Sb₃AsTe₃ (space group R3m)
functional: r2SCAN meta-GGA
E_form: -0.06 eV/atom

Sn₂CuY (space group P2₁/m)
functional: r2SCAN meta-GGA
E_form: -0.42 eV/atom

ZnCuAgGeTe₄ (space group I4̄)
functional: r2SCAN meta-GGA
E_form: -0.21 eV/atom

Li2SrSiSe4 (space group I-42m)
functional: r2SCAN meta-GGA
E_form: -1.39 eV/atom

rhombohedral bismuth ferrite (space group R3c)
functional: r2SCAN meta-GGA
E_form: -1.48 eV/atom

HgSbP (space group C2)
functional: r²SCAN+rVV10
E_form: 0.08 eV/atom

Mo₃MgS₄ (space group P1)
functional: r2SCAN meta-GGA
E_form: -0.98 eV/atom

Mn₂LaGe₂ (space group I4/mmm)
functional: r2SCAN meta-GGA
E_form: -0.65 eV/atom

GeMoO₂ (space group P2/c)
functional: r²SCAN+U
E_form: -1.35 eV/atom

chalcopyrite CuGaTe2 (space group I-42d)
functional: r2SCAN meta-GGA
E_form: -0.34 eV/atom
experimental value: formation enthalpy -168.2 kJ/mol

TaGd₃O₇ (space group Cmcm)
functional: r2SCAN meta-GGA
E_form: -3.62 eV/atom

AlLiSi (space group F4̄3m)
functional: r2SCAN meta-GGA
E_form: -0.25 eV/atom

Ti5CuSb3 (space group P63/mcm)
functional: r2SCAN meta-GGA
E_form: -0.55 eV/atom

CaPb (space group P4/mmm)
functional: r²SCAN+rVV10
E_form: -0.67 eV/atom
experimental value: formation enthalpy -119.66 kJ/mol (298 K)

C14 Al₂Hf (space group P6₃/mmc)
functional: r2SCAN meta-GGA
E_form: -0.52 eV/atom

Rh₄Fe₃Ge (space group P4/mmm)
functional: r2SCAN meta-GGA
E_form: -0.31 eV/atom

AgCdAlTe3 (space group Cc)
functional: r²SCAN+rVV10
E_form: -0.42 eV/atom

Cr2Mn3Ga (space group P4/mmm)
functional: OFR2
E_form: -0.04 eV/atom

Ag₂Ba₂O₅ (space group Pna2₁)
functional: r²SCAN+U+rVV10
E_form: -1.51 eV/atom

PaYC₂ (space group R3̄m)
functional: r2SCAN meta-GGA
E_form: -0.58 eV/atom

Sc3AsTe3 (space group I4132)
functional: r²SCAN+rVV10
E_form: -1.47 eV/atom

ScAsO₃ (space group R3m)
functional: HSE06 hybrid DFT
E_form: -2.44 eV/atom

Ni₄Bi₃LaO₁₂ (space group P1)
functional: r²SCANh
E_form: -1.50 eV/atom

D022-TiGa3 (space group I4/mmm)
functional: r2SCAN meta-GGA
E_form: -0.40 eV/atom

Zn₂SeS (space group P4̄m2)
functional: HSE06 hybrid DFT
E_form: -0.91 eV/atom

Pt₂Rh₄Ce₂B (space group P4/mmm)
functional: r2SCAN meta-GGA
E_form: -0.88 eV/atom

Y2OS2 (space group C2/m)
functional: r2SCAN meta-GGA
E_form: -2.88 eV/atom

Al₂Cs₂Sb₂O₇ (space group P3̄m1)
functional: r2SCAN meta-GGA
E_form: -2.33 eV/atom

(C₆H₁₆O₂N₂)(HI₂O₆)(IO₃) (space group P2₁)
functional: r²SCAN+rVV10
E_form: -0.45 eV/atom

NiRh2Te4 (space group C2/m)
functional: r2SCAN meta-GGA
E_form: -0.36 eV/atom

spinel iron orthogermanate
functional: r²SCAN+U
E_form: -1.72 eV/atom

glaserite-type thallium molybdate (space group P3̄m1)
functional: r2SCAN meta-GGA
E_form: -1.67 eV/atom